Computed values

| Compound | System | Functional | Remark | ²⁷Al isotropic hyperfine coupling constant [MHz] | ²⁷Al anisotropic hyperfine constant b (A∥ = a + 2b) [MHz] |
|---|---|---|---|---|---|
| w-aluminium nitride | Sb-on-N substitution, charge +2, spin 1, about Cs symmetry, nucleus: Al with 3 N at 1.83 to 1.86 Å and 1 Sb at 2.48 Å, 2.48 Å from the atom with the most spin, mean of 2 alike | r2SCAN on HSE06 geometries | the isotropic part lacks core polarization | 2.22 | 5.54 |